Simulation summary

MgZnSi2P4 (No. 82) by r²SCAN+rVV10 -> net magnetic moment μ 0.00 μ_B/atom
B2 TiCo (No. 221) by r²SCAN, for the best-conducting or the mean polarisation (remark: above a zero of ε1 at 1.08 eV that is too damped to count) -> lowest plasmon energy (best-conducting or mean polarization) 8.72 eV
MgSnP2 (No. 122), pair: Mg Sn by PET-MAD, in a cluster expansion on structures that the potential relaxed and DFT didn't -> critical temperature for disordering predicted by a machine-learned interatomic potential's cluster expansion 1430 K, T for full site disorder (MLIP-based CE) 1480 K, antisite fraction at 1000 K from an MLIP-based cluster expansion 0.1 %, ordering energy from an MLIP-based cluster expansion 78 meV atom⁻¹
MoPt(100) surface (No. 51) by r2SCAN meta-GGA -> WF 5.10 eV